Computed values

a single Co adatom on Si(100)-(2×1), with one H on each dimer atom (including any reaction with the surface) was studied in r2SCAN+rVV10 (remark: this method missed its lab check; it reacts with the surface, and a lower structure may well be missing), where its binding energy against the free atom (positive if bound) equals 3.49 eV.